{"formula": "aqueous conversion of [Sn(C2H8N2)(H2O)2]²⁺ (distorted seesaw, singlet, ligand bound by 2 amine N) to [Sn(C2H9N2)(OH)(H2O)3]²⁺ (square pyramidal, singlet, ligand bound by 1 amine N, protonated at amine N)", "case": "balanced by liquid water; ligand, in any protonation state: ethylenediamine", "xc": "r2SCAN-D4/SMD//B3LYP-D4 with no outer waters", "remark": "not checked against measurements", "change in standard Gibbs free energy at 25 °C [kJ mol⁻¹]": 12.8}
{"formula": "a free-standing (110) film of 8 cation layers cut from cubic (Fm-3m) ZrO2", "case": "with 3 H2O taken up on each face per 36 Å² cell", "xc": "LDA on r2SCAN+rVV10 geometries", "remark": "the same calculation in r2SCAN+rVV10 missed its lab check; the film left that phase as it relaxed, and what it became depends on the search; rough, as the bare film leaves this phase", "integral adsorption energy per H2O, starting from the uncovered film (negative for exothermic uptake) [eV]": -1.602}
{"formula": "SiH(NMe2)3 adsorbed on bare Si(100), with buckled dimers (p(2×2))", "case": "coverage 0.85 per nm², reacted: split into SiC4H13N2 (on Si) and C2H6N (on Si), 1 Si-N bond opened", "xc": "RPBE-D3//r2SCAN+rVV10", "remark": "the same calculation in r2SCAN+rVV10 missed its lab check; other products may be lower", "energy of reactive adsorption from the gas phase, negative for exothermic adsorption [eV]": -2.67}
{"formula": "CoSi2", "sg": "Fm-3m", "case": "Sn on Si's site, rich limits set by the pure elements or spontaneous vacancies, ignoring other compounds", "xc": "DFT-r2SCAN", "remark": "not checked against measurements", "E_sol(Sn), Co-rich, μ_Sn = E_bulk(Sn) [eV]": 1.12, "E_sol(Sn), Si-rich, μ_Sn = E_bulk(Sn) [eV]": 1.73}
{"formula": "4-layer stack of InSe in AbbA BccB CaaC AbbA stacking", "case": "anions in capital letters, lowest plane first, field D/ε0 applied along the stacking axis, positive bottom to top, atoms not allowed to move, steps give the vacuum over the slab relative to that under it, omitting the drop the field alone would produce", "xc": "DFT (LDA)", "remark": "not checked against measurements", "Δφ (D/ε_0 = -2 V/nm) [mV]": -5902.9, "Δφ (D/ε_0 = -1 V/nm) [mV]": -2964.7, "Δφ (D/ε_0 = -0.4 V/nm) [mV]": -1206.9, "Δφ (D/ε_0 = 0 V/nm) [mV]": -33.9, "Δφ (D/ε_0 = 0.4 V/nm) [mV]": 1139.0, "Δφ (D/ε_0 = 1 V/nm) [mV]": 2898.5}
{"formula": "low-density non-crystalline InGaZnO4 (mass density 5.24 g/cm³)", "case": "In atom (bonded to 5 O; 3.30 Å from the defect) at interstitial H (charge -1; as a hydroxyl; nearest metals Zn at 2.5 Å, In at 2.7 Å, In at 2.7 Å, Zn at 3.1 Å and In at 3.3 Å)", "xc": "DFT-r2SCAN", "remark": "not checked against measurements; a learned potential made the glass; it may ionize in a larger cell; metals trap two of the electrons, and in HSE06 such forms are almost never as stable as charge +1; includes a lasting rearrangement of the glass; without the cell's charged background, about 0.2 eV higher per unit of positive charge; with the core hole its sign may differ", "initial-state indium 1s core-electron binding energy minus its mean value in the film without defects [eV]": 0.08, "initial-state In 1s core-level binding energy shift relative to the same atom in the defect-free structure [eV]": -0.12}
{"formula": "Al(N(CH3)2)3 on the Al/Sc-terminated Al3Sc(111) surface", "xc": "optB88-vdW//rev-vdW-DF2", "remark": "the same calculation in rev-vdW-DF2 missed its lab check on binding energies", "free energy of adsorption with harmonic vibrational contributions at 200 °C and 10 Pa [eV]": -0.69, "free energy of adsorption with harmonic vibrational contributions at 300 °C and 10 Pa [eV]": -0.39, "free energy of adsorption with harmonic vibrational contributions at 400 °C and 10 Pa [eV]": -0.10}
{"formula": "alpha-Al2O3", "sg": "R-3c, #167", "case": "phosphorus on the oxygen site, charge -1, atom: Al with 5 O at 1.81 to 2.16 Å and 1 P at 2.09 Å, 2.1 Å from the defect", "xc": "HSE06 ΔSCF on r2SCAN geometries", "remark": "such values missed their lab check, which had only other elements", "E_B(Al 2p) − E_B(Al 2p, perfect crystal) [eV]": -1.54}
{"formula": "wurtzite ZnO", "sg": "P63mc, #186", "case": "phosphorus on the oxygen site, minimum-energy configuration at every charge state", "xc": "DFT-HSE06", "remark": "not checked against measurements", "ΔV_rel (q = -1, E_F = E_V) [Å^3]": 13.9, "relaxation volume in charge state -1 with the Fermi level at the conduction band minimum [Å^3]": 11.3, "slope of defect formation energy vs. (001) biaxial tensile strain, charge state -1, Fermi level at VBM [meV/%]": -121, "strain coefficient of the formation energy for uniaxial stress along [100], tension positive, charge state q = -1, E_F = VBM [meV/%]": -34}
{"formula": "bare TiN(100)", "case": "reaction [C6H13S]* + MoCl5 → Cl* + [C6H13S]MoCl4 at a full inhibitor layer of hexanethiol (bound by HexSH → C6H13S* + ½ H2; 5.6 per nm²), 1.78 nm² cell, gas at 10 Pa", "xc": "transition-state theory on rev-vdW-DF2//r2SCAN+rVV10", "remark": "not checked against measurements; a higher saddle may lie on the way; from a constrained structure, not a true saddle; with estimated vibrations", "log10 γ (γ = reaction probability per collision) at 400 °C": -22.7}
{"formula": "RhMoP", "sg": "Pnma, #62", "case": "at the r2SCAN equilibrium geometry, lattice constants ordered b < a < c", "xc": "r2SCAN + Boltzmann transport with a constant relaxation time", "remark": "this method missed its lab check on Hall coefficients for a constant mean free path; the mean Hall coefficient's sign depends on the scattering that is assumed; so anisotropic that a polycrystal's value can lie far from the mean", "normal Hall coefficient at 295 K (low field along a, negative for n-type conduction) [×10⁻¹⁰ m³/C]": 13.1, "ordinary low-field Hall coefficient R_H for B ∥ b at 295 K (negative for electrons) [×10⁻¹⁰ m³/C]": -13.3, "ordinary weak-field Hall coefficient at 295 K with the field along the c axis (negative for electron-like carriers) [×10⁻¹⁰ m³/C]": 4.98, "direction-averaged ordinary low-field Hall coefficient R_H at 295 K (negative for electrons) [×10⁻¹⁰ m³/C]": 1.58}
{"formula": "BeO (wurtzite), Zn content 4.17% of cation sites", "case": "zero pressure, one Be46Zn2O48 SQS", "xc": "r2SCAN+rVV10", "mean Bader charge on Be atoms [e]": 1.76, "mean Bader charge on Zn atoms [e]": 1.29, "mean Bader charge on O atoms [e]": -1.74}
{"formula": "bare tungsten(110)", "case": "benzaldehyde adsorbed, lateral cell area 1.13 nm², under 10 Pa of gas", "xc": "transition-state theory on optB88-vdW//r2SCAN+rVV10", "remark": "not checked against measurements", "base-10 logarithm of the equilibrium fractional coverage of the intact adsorbate at 250 °C, without reactions": 0.0}
{"formula": "gas-phase silylation reaction ZnCl2 + SiH2Cl2 → Zn(SiHCl2)Cl + HCl", "xc": "PBE0-D3(BJ)//ωB97X-D3(BJ)", "remark": "not checked against measurements", "Δ‡H at 298 K (singlet PES, referenced to separated reactants) [kJ mol⁻¹]": 146.9}
{"formula": "the aqueous conversion of [Sc(H2O)7]³⁺ (capped octahedral, singlet) to [Sc(H2O)6]³⁺ (octahedral, singlet)", "case": "balanced by liquid water", "xc": "ωB97M-V/SMD//B3LYP-D4 with no outer waters", "remark": "not checked against measurements", "change in standard Gibbs free energy at 25 °C [kJ mol⁻¹]": -2.6}
{"formula": "F substituting for O in a stack of amorphous SiO2 sandwiched between Ru(0001) electrodes, with 1.1 nm⁻² of excess O", "case": "2.4 Å from the outermost atomic plane of the electrode at interface 1, coordinated by 1 Ru and 1 Si, 10.5×10¹³ cm⁻²", "xc": "DFT-r2SCAN", "remark": "one site in one model; only its sign was checked against measurements", "change in n-type Schottky barrier height, ΔSBH_n (positive with rising EWF) [eV]": -0.45}
{"formula": "the reaction IrF3* → IrF2* + F* on Si-terminated IrSi(011) (axes b < a < c)", "xc": "RPBE//rev-vdW-DF2", "remark": "further bonds break past the saddle", "activation barrier relative to the adsorbed reactant [eV]": 0.10}
{"formula": "a-Al2O3/a-InGa3Zn2O8 interface with a nearby oxygen vacancy", "case": "d = 1.2 Å from interface 1 into a-Al2O3, first shell 2 Al / 1 Ga", "xc": "HISS", "remark": "one site in one model; a metastable level in HSE06; includes a wider rearrangement of the stack; not converged with the cell's size; the same calculation in HSE06 missed its lab check", "(+1/0) charge transition level above the VBM of amorphous InGa3Zn2O8 [eV]": 3.27}
{"formula": "monoclinic (P21/c) Hf0.5Zr0.5O2 with Sn on 6.25% of the cation sites and uncompensated vacancies on 3.12% of the O sites", "case": "stress-free, one quasi-random Hf15Zr15Sn2O62 cell", "xc": "r2SCAN+rVV10", "effective coordination number of tin": 4.1, "mean interatomic distance from Sn to its bonded neighbors [angstrom]": 2.209, "effective coordination number of hafnium": 6.6, "mean interatomic distance from Hf to its bonded neighbors [angstrom]": 2.125, "effective coordination number of zirconium": 6.5, "mean interatomic distance from Zr to its bonded neighbors [angstrom]": 2.134}
{"formula": "amorphous SiO2 with 4.1 OH per nm², carrying the product of O-H* + Ru(C6H6)(chd) → O-Ru(C6H6)(chd·H)*", "case": "reaction Ru(C6H6)(chd·H)* + H2 → RuH(C6H6)* + chd·H2, 1.45 nm² cell, gas at 10 Pa", "xc": "transition-state theory on rev-vdW-DF2//r2SCAN+rVV10", "remark": "not checked against measurements; a lower path may exist; one patch of a glass that a learned potential made; the precursor's own reaction is doubtful; the reference surface relaxed to a lower form; the slab has a lower form", "log10 of the net rate per site in s⁻¹ at 150 °C, ignoring competing reactions": -9.7, "log10 of the net rate per site in s⁻¹ at 250 °C, ignoring competing reactions": -7.0, "log10 of the net rate per site in s⁻¹ at 350 °C, ignoring competing reactions": -5.1, "log10 of the net rate per site in s⁻¹ at 450 °C, ignoring competing reactions": -3.7}
{"formula": "cuprite Cu2O", "case": "complex formed by an oxygen vacancy and an oxygen vacancy, charge 0, atom: Cu with 1 O at 1.96 Å and 3 Cu at 2.45 to 2.46 Å, 1.5 Å from the defect", "xc": "HSE06 ΔSCF on r2SCAN geometries", "remark": "such values missed their lab check, which had only other elements; less sure, as charge may have moved towards the hole", "E_B(Cu 2p) − E_B(Cu 2p, perfect crystal) [eV]": -0.06}
{"formula": "a-Si2N2O", "case": "reaction Si-O + H2 → Si-H + H-O of one molecule with one Si-O bond, at one Si–O–Si linkage of 115°, 1.64 Å breaking bond selected for a low-energy saddle point, target Si bonded to 1 O and 3 N, leaving O to 2 Si", "xc": "r2SCAN+rVV10", "remark": "a learned potential made the glass; the attacked bond doesn't fully break", "calculated zone-center band gap of the transition-state supercell [eV]": 3.67, "calculated HOMO–LUMO gap of the product cell at Γ [eV]": 3.71}
{"formula": "AlNi", "sg": "Pm-3m, #221", "case": "aluminum vacancy", "xc": "PBEsol + dilute-defect thermodynamics", "remark": "not checked against measurements", "effective defect formation energy in the stoichiometric compound at low temperature [eV]": 1.86}
{"formula": "amorphous Ga2O3", "case": "O atom (bonded to 3 Ga; 2.55 Å from the defect) at an O vacancy (charge 0; the missing O was bonded to 3 Ga; nearest metals Ga at 1.1 Å, Ga at 1.7 Å, Ga at 2.6 Å, Ga at 3.1 Å and Ga at 3.5 Å)", "xc": "HSE06 on r2SCAN geometries", "remark": "such values missed their lab check; a learned potential made the glass", "¹⁷O NMR quadrupolar coupling parameter C_Q [MHz]": 5.67}
{"formula": "Y-doped layered hexagonal Ga0.75Sc0.25N (16.7% of cation sites, layers held flat)", "case": "zero pressure, one Ga28Sc12Y8N48 SQS", "xc": "DFT-r2SCAN", "remark": "not checked against measurements", "ΔE vs. wurtzite (B4) [meV per formula unit]": 173.9}
{"formula": "Si etch reaction in which HF(aq) and H3O⁺(aq) cleave the Si-Si bond of the model cluster Si(SiH3)2(OH)-SiH3", "case": "explicit solvation by 3 extra waters, 1 molar etchant in preassociated form, associative channel", "xc": "ωB97M-V/C-PCM//B3LYP-D4", "remark": "this method missed its lab check", "ΔG‡ at 25 °C (maximum rise in G from the reactants or any prior minimum) [kJ mol⁻¹]": 142.6, "base-10 logarithm of the per-bond Eyring rate in s⁻¹ at 25 °C and a pre-associated etchant concentration of 1 mol L⁻¹": -12.2}
{"formula": "gas-phase reaction SiCl3OH → SiCl2OH + Cl", "xc": "r2SCAN+rVV10//PBE0-D3(BJ)", "remark": "not checked against measurements", "reaction enthalpy at 298 K [kJ mol⁻¹]": 456.4}
{"formula": "zero-bias junction of w-Al0.67Sc0.33N(0001) with Ti-terminated TiN(111) on both sides", "case": "8 cation planes thick, ordered alloy with zigzag chains of the rarer cation, rock-salt TiN strained to fit the film, abrupt single-domain model, with 1 N added for each outermost cation at its top interface, at the top electrode", "xc": "TASK on r2SCAN+rVV10 geometries", "remark": "the same calculation in r2SCAN+rVV10 missed its lab check; the electrode is strained by up to 5.6%; an electrode reconstructed; includes any change in the interface's bonding", "n-type Schottky barrier for P away from the electrode relative to P toward it [eV]": 0.07}
{"formula": "4H-SiC", "case": "tungsten on the silicon site, 4H polytype, charge +1, spin 1/2, on the quasi-cubic site of Si, about Cs symmetry, nucleus: Si with 4 C at 1.87 to 1.90 Å, 3.14 Å from the atom with the most spin, mean of 2 alike", "xc": "DD-PBE0 on HSE06 geometries", "Voronoi spin population of the atom [electrons]": 0.009}
{"formula": "bare platinum(111)", "case": "acetic acid adsorbed, 1.07 nm² supercell", "xc": "r2SCAN+rVV10", "remark": "its electronic state is in doubt", "adsorption-induced change in cell dipole moment, positive with the positive end outward [e Å]": 0.66, "Φ(with adsorbate) − Φ(without adsorbate) [eV]": -1.12, "ZPE correction to the adsorption energy [eV]": -0.01, "ΔS_ads (harmonic, 250 °C, 1 bar) [J/(mol K)]": -157}
{"formula": "Cu", "sg": "Fm-3m, #225", "case": "substitutional-interstitial F-H pair (F on the Cu site), supercell with 108 lattice sites", "xc": "DFT-r2SCAN", "remark": "not checked against measurements; only an order of magnitude, with no vibrational entropy", "base-10 logarithm of the mass-action constant for pair formation at 100 °C (dilute solution, concentrations per host atom)": 3.4, "base-10 logarithm of the mass-action constant for pair formation at 400 °C (dilute solution, concentrations per host atom)": 1.7}
{"formula": "CH3CH2CH2CH3 adsorbate on a Si/Ti-terminated (131) slab of C54-type TiSi2 (bulk axes a < b < c)", "xc": "optB88-vdW//rev-vdW-DF2", "remark": "the same calculation in rev-vdW-DF2 missed its lab check on binding energies", "free energy of adsorption with harmonic vibrational contributions at 200 °C and 10 Pa [eV]": 0.43, "free energy of adsorption with harmonic vibrational contributions at 300 °C and 10 Pa [eV]": 0.68, "free energy of adsorption with harmonic vibrational contributions at 400 °C and 10 Pa [eV]": 0.93}